## MoSi2 (I4/mmm, #139), vacant Mo site (VMo)
r2SCAN results
remark: not checked against measurements; a lower path may exist; uses lower magnetic states in which it wasn't relaxed
migration volume (along c): 7.0 Å³
magnitude of the saddle's imaginary frequency (along c): 5.2 THz